We ran PBEsol on wurtzite-structure AlN alloyed with Sc at 50% cation-site occupancy, Sc atoms filling entire columns along c (stress-free, Al24Sc24N48 cell) and found that its c-axis longitudinal acoustic velocity with piezoelectric stiffening is 7.69 km s⁻¹.